Computed values

Task: estimate the DFT-r2SCAN result for cubic VCoRhCu (space group No. 216).
Answer: mean spins by Hirshfeld partitioning (Co) 1.40 μB

Q: What does DFT-r2SCAN give for Ta6WFe (space group I4/mmm)?
A: The mean spins by Hirshfeld partitioning (Fe) is 1.70 μB.